Simulation summary

Rb$_{8}$Br$_{5}$Cl$_{3}$ [No. 166] was studied in r²SCAN+rVV10, where its electron DOS mass m$_{de}$ equals 0.40 m0, its effective density of states at the conduction band edge at room temperature equals 6.3e+18 cm⁻³, its energy difference between the first and second conduction bands equals 1.01 eV, its effective mass of a hole (m*$_{h}$) equals 6.7 m0, its effective hole mass for density of states calculations equals 7.9 m0 and its hole effective density of states (Nv) at room temperature equals 5.6e+20 cm⁻³.